First-principles data

At the WC level, NaLiMn2Cl6 (R3) shows an electron effective mass m* of 2.83 m0.